Simulation summary

The initial uptake of trichloro(cyclopentadienyl)hafnium after the inhibitor acetylacetone (enol) (100 Pa; a full layer wherever it stays) on clean Cu(111) compared with amorphous SiO2 with an OH density of 4.1 nm⁻² (precursor pressure of 10 Pa) was studied in transition-state theory on r2SCAN+rVV10 (no better than guessing on published processes) (remark: this method missed its lab check on sticking probabilities; first steps on ideal surfaces, not a film's selectivity; one patch of a glass that a learned potential made; the slab has a lower form; this approach missed its lab check on selectivity; uptake on Cu(111) is rough; uptake on SiO2 may be too low), where its log10 of the uptake selectivity for Cu(111) over SiO2 (ratio of rates) at 150 °C equals -4.1, its log10 of the uptake selectivity for Cu(111) over SiO2 (ratio of rates) at 250 °C equals -3.1 and its log10 of the uptake selectivity for Cu(111) over SiO2 (ratio of rates) at 350 °C equals -3.4.